Computed values

formula & space group & system & functional & remark & result \\
\hline
Pd$_{2}$Si & P-62m, No. 189 & Fe$_{2}$P-type, (0001)[-12-10] shear, other stress components relaxed & r2SCAN & - & strain normal to the plane (at 15.4% shear strain) 5.6 %; strain normal to the plane (at 17.5% shear strain) 7.1 %; strain normal to the plane (at 21% shear strain) 9.4 % \\
BAs & F-43m, No. 216 & pure shear stress on the (110) plane in the [001] direction & r2SCAN & - & strain normal to the plane (at 21% shear strain) 2.3 %; strain normal to the plane (at 23.6% shear strain) 3.6 %; strain normal to the plane (at 24.5% shear strain) 4.1 %; strain normal to the plane (at 26.2% shear strain) 5.4 %; strain normal to the plane (at 28% shear strain) 16.7 % \\
NaCl & Fm-3m & in shear on (111) along [11-2], other stresses relaxed & r2SCAN & past the first instability in r2SCAN & strain normal to the plane (at 28% shear strain) 7.2 %; strain normal to the plane (at 31.5% shear strain) 8.7 %; strain normal to the plane (at 35% shear strain) 10.2 %; strain normal to the plane (at 38.5% shear strain) 11.8 %; strain normal to the plane (at 42% shear strain) 13.5 %; strain normal to the plane (at 45.5% shear strain) 15.3 % \\
InP & F-43m, No. 216 & ordered Mg-for-In substitution (1 per 8 In sites), In$_{7}$MgP$_{8}$ (F-43m), uncharged cell, pure shear stress on (111) along [11-2], other stresses zero & r2SCAN & - & strain normal to the plane (at 1.4% shear strain) 0.0 %; strain normal to the plane (at 3.5% shear strain) 0.0 %; strain normal to the plane (at 7% shear strain) -0.1 %; strain normal to the plane (at 10.5% shear strain) -0.2 %; strain normal to the plane (at 14% shear strain) -0.4 %; strain normal to the plane (at 17.5% shear strain) -0.6 % \\